When gaseous InMe(NH2)⁻ (singlet, anion of: amido(methyl)indium) is calculated with ωB97X-D3(BJ) (remark: a structure keeps a stray imaginary mode), the In partial atomic charge (Hirshfeld) is -0.16 e, the Hirshfeld (stockholder) charge of the coordinated methyl group is -0.42 e and the Hirshfeld fragment charge of the amide (NH2) ligand is -0.42 e.
When gaseous InMe2(OH2)⁺ (singlet, cation of: aquadimethylindium) is calculated with ωB97X-D3(BJ), the In partial atomic charge (Hirshfeld) is 0.82 e, the Hirshfeld partial charge on each Me ligand is -0.04 e and the Hirshfeld charge on the aqua ligand is 0.25 e.
When gaseous InCl(NEt2)⁻ (singlet, anion of: chloro(diethylamido)indium) is calculated with ωB97X-D3(BJ), the In partial atomic charge (Hirshfeld) is 0.00 e, the Cl partial atomic charge (Hirshfeld) is -0.49 e and the Hirshfeld charge on the NEt2 ligand is -0.51 e.
We ran ωB97X-D3(BJ) on gaseous InH3(NMe3)⁺ (doublet, in loosely held pieces, cation of: trihydrido(trimethylamine)indium) and found that its In partial atomic charge (Hirshfeld) is 0.59 e and its integrated spin density on the In atom (Hirshfeld partitioning) is 0.15.
When gaseous InHI⁻ (singlet, anion of: hydridoiodoindium) is calculated with ωB97X-D3(BJ), the In partial atomic charge (Hirshfeld) is -0.18 e, the H partial atomic charge (Hirshfeld) is -0.28 e and the I partial atomic charge (Hirshfeld) is -0.54 e.
When gaseous InH2(PH3) (name: dihydrido(phosphine)indium) is calculated with ωB97X-D3(BJ), the In partial atomic charge (Hirshfeld) is 0.11 e, the q_Hirshfeld of each terminal H on the central In is -0.16 e, the Hirshfeld charge of the phosphine ligand is 0.21 e, the integrated spin density on the In atom (Hirshfeld partitioning) is 0.75, the Hirshfeld spin density on each terminal H of the central In atom is 0.08 and the PH3 ligand spin population (Hirshfeld) is 0.10.
When gaseous InHI2 (name: hydridodiiodoindium) is calculated with ωB97X-D3(BJ), the In partial atomic charge (Hirshfeld) is 0.45 e, the H partial atomic charge (Hirshfeld) is -0.10 e and the q_Hirshfeld per I atom is -0.17 e.
When gaseous InCl2(OCH2CF3)⁻ (doublet, anion of: dichloro(2,2,2-trifluoroethoxo)indium) is calculated with ωB97X-D3(BJ), the In partial atomic charge (Hirshfeld) is 0.32 e, the minimum Hirshfeld charge on a single Cl atom is -0.41 e, the maximum Hirshfeld partial charge among the Cl atoms is -0.40 e, the Hirshfeld charge on the 2,2,2-trifluoroethoxo ligand is -0.51 e, the integrated spin density on the In atom (Hirshfeld partitioning) is 0.69 and the lowest Hirshfeld atomic spin density among the Cl atoms is 0.10.
We ran ωB97X-D3(BJ) on gaseous InMeF(dmp) (name: (3-dimethylaminopropyl)fluoro(methyl)indium) and found that its In partial atomic charge (Hirshfeld) is 0.54 e, its Hirshfeld (stockholder) charge of the coordinated methyl group is -0.18 e, its F partial atomic charge (Hirshfeld) is -0.42 e and its Hirshfeld charge on the 3-dimethylaminopropyl ligand is 0.07 e.
We ran ωB97X-D3(BJ) on gaseous InCl2(PH3)⁺ (singlet, cation of: dichloro(phosphine)indium) and found that its In partial atomic charge (Hirshfeld) is 0.74 e, its q_Hirshfeld per Cl atom is -0.13 e and its Hirshfeld charge of the phosphine ligand is 0.52 e.
When gaseous In(CH2tBu)Cl2 (name: dichloro(neopentyl)indium) is calculated with ωB97X-D3(BJ), the In partial atomic charge (Hirshfeld) is 0.60 e, the Hirshfeld charge on the neopentyl ligand is -0.04 e and the q_Hirshfeld per Cl atom is -0.27 e.
We ran ωB97X-D3(BJ) on gaseous InMe3(OMe2) (name: (dimethyl ether)trimethylindium) and found that its In partial atomic charge (Hirshfeld) is 0.50 e, its Hirshfeld partial charge on each Me ligand is -0.23 e and its Hirshfeld charge on the dimethyl ether ligand is 0.20 e.